crystal & space group & system & functional & computed smallest valence-to-conduction band gap at the same k-point [eV] \\
\hline
TiWO5 & Pmn21, No. 31 & (100) surface plane, film thickness 5.7 Å & HSEsol & 3.760 \\
molybdenum dioxydibromide (MoO2Br2) & Cc, No. 9 & - & HSE06@PBE & 2.319 \\